{"formula": "trigonal Ge₂Ti₂Te₅", "sg": "P3̄m1", "case": "Al_Ge defect, 25% Al substitution", "xc": "LDA+SOC", "remark": "doubtful", "electronic density of states near the Fermi level (within about 0.4 eV) [states/eV per atom]": 0.715}